First-principles data

monoclinic HfO₂ (space group P2₁/c), interstitial Hf, charge +1, spin 1/2, about C1 symmetry, nucleus: Hf with 7 O at 2.04 to 2.25 Å, 5.26 Å from the atom with the most spin by DD-PBE0 on HSE06 geometries (remark: hardly checked against measurements for such a metal; the orbital term is left out, and may be large; the isotropic part lacks core polarization) → Hf-177 isotropic HFCC 13.6 MHz, axial part (A∥ − A_iso)/2 of the ¹⁷⁷Hf hyperfine tensor 0.49 MHz
gaseous GeH2(OtBu), name: (tert-butoxo)dihydridogermanium by ωB97M-V//ωB97X-D3(BJ) (remark: not checked against measurements) → EA (adiabatic) 1.82 eV
cubic Ir (space group Fm3̄m), self-supporting film (orientation (111), thickness 1.78 nm), thickness: 8 atomic layers, adsorbate: O (ordered, top side only), coverage: 7.8 atoms/nm² by r2SCAN → relaxed d_1,2 (top layer = 1) 2.258 Å, relaxed d_2,3 (top layer = 1) 2.208 Å, relaxed d_3,4 (top layer = 1) 2.230 Å
amorphous In-Ga-Zn-O (In:Ga:Zn = 3:2:1), 11 non-hydroxyl O atoms (those within 4 Å of the defect) at interstitial H (charge +1; as a hydroxyl; nearest metals Ga at 2.4 Å, In at 2.6 Å, In at 2.9 Å, In at 2.9 Å and In at 3.1 Å) by r2SCAN (remark: not checked against measurements; a learned potential made the glass; includes a lasting rearrangement of the glass; without the cell's charged background, about 0.2 eV higher per unit of positive charge) → initial-state contribution to the mean oxygen 1s binding-energy shift from the same atoms in the absence of the defect 0.10 eV
ZnF2 adsorbed on Ru(0001) by detailed balance with unit sticking on rev-vdW-DF2 (remark: this method missed its lab check on binding energies) → log10 of the thermal desorption rate constant k_des in s⁻¹ at 200 °C -3.3, log10 of the thermal desorption rate constant k_des in s⁻¹ at 300 °C -0.1, log10 of the thermal desorption rate constant k_des in s⁻¹ at 400 °C 2.2
low-density a-InGaZnO₄ model with ρ = 5.53 g·cm⁻³, Ga atom (bonded to 4 O at 1.84 to 1.86 Å), pristine, quenched model 6 by LAK on r2SCAN geometries (remark: such values missed their lab check; a learned potential made the glass) → NQCC C_Q for Ga-71 -17.3 MHz
SiH4 adsorbed on Ni/Si-terminated NiSi(111) by rev-vdW-DF2 → ΔZPVE on adsorption 0.02 eV, net charge of the adsorbed species by Bader analysis -0.01 e, Δφ on adsorption at 1.16 nm² per adsorbate -0.17 eV, largest harmonic frequency of the adsorbed species 2184 1/cm
a-SiO₂ (4.1 OH/nm²), MoO2Br2 adsorbed, slab cell with a surface area of 1.45 nm² by r2SCAN+rVV10 (remark: not checked against measurements; one patch of a glass that a learned potential made; the slab has a lower form) → E_ads of the molecule (negative = bound) -0.89 eV